Computed values

cubic Ti-Co-Pt compound TiCo4Pt in #216
functional: DFT-r2SCAN
remark: doubtful
electronic DOS in a window of about ±0.2 eV centered on the Fermi energy: 1.102 states/eV per atom
spin polarisation near the Fermi level: -56.32 %
maximum spin magnetic moment on a single atom: 1.887 μ_B

InZr6Al in P4/mmm
functional: DFT-HSE06
average volume per atom: 21.5 Å³/atom

rhombohedral Ta-Ru-Al compound Ta2RuAl3 in #166
functional: DFT-PBEsol
electronic DOS in a window of about ±0.2 eV centered on the Fermi energy: 0.759 states/eV per atom
Voigt–Reuss–Hill shear modulus: 106.1 GPa
VRH-averaged elastic modulus E: 268.7 GPa
elastic constant C11: 314.5 GPa
elastic constant C12: 113.1 GPa
elastic constant C13: 132.2 GPa

hexagonal cesium neodymium sulfide (CsNdS2) in #194, +3% biaxial strain in the (0001) plane, other dimensions held
functional: DFT-PBEsol
nearest-neighbor distance averaged over all atoms: 3.024 angstrom
distance from sulfur to the closest atom in its first coordination shell: 2.853 angstrom
maximum first-shell S–neighbour separation r_max: 2.853 angstrom